- chlorinated monoclinic HfO2(-111) slab with a terminal Cl density of 2.3 nm⁻² and a bridging Cl density of 6.9 nm⁻², reaction Cl* + HfCp(NMe2)3 → NMe2* + Hf(C5H5)Cl(NMe2)2 (HfCp(NMe2)3 = (cyclopentadienyl)tris(dimethylamido)hafnium), 1.31 nm² cell: r2SCAN+rVV10 (remark: not checked against measurements; includes the strain of a crowded layer) reaction energy from the separated reactants to the adsorbed products -0.71 eV, reaction energy to the fully separated products, referenced to the separated reactants 0.01 eV, desorption energy of the gaseous by-product 0.72 eV